Simulation summary

| formula | symmetry | functional | result |
|---|---|---|---|
| In3Al3As4P2 | Cm | r2SCAN | mean distance from the P site to its 4 nearest neighbours 2.472 Å |
| Ti5Mo4Al intermetallic | P4/mmm | PBEsol+DMFT | calculated band gap 0.00 eV |